crystal & symmetry & system & functional & result \\
\hline
double perovskite IrLuBa2O6 & - & neutral antisite lutetium on the barium sublattice (Lu_Ba), 30-atom simulation cell & r²SCAN+rVV10 & N(E) within ~0.4 eV of E_F 0.298 states/eV per atom; near-E_F spin polarization -83.79 %; net magnetic moment of the simulation cell (spin only) 5 μB; maximum atom-resolved spin moment 0.858 μB \\
PtNb8 & - & (110)-cut slab, t ≈ 14 Å, outermost Nb atoms replaced with Mo & r2SCAN meta-GGA & N(E) within ~0.2 eV of E_F 0.955 states/eV per atom \\
Ca2AgZn3Sn4 & C222 & - & r2SCAN meta-GGA & N(E) within ~0.4 eV of E_F 0.232 states/eV per atom \\
CoPS (100) & No. 29 & thickness t = 8.0 Å & r2SCAN meta-GGA & conduction band minimum below the vacuum level 4.9 eV \\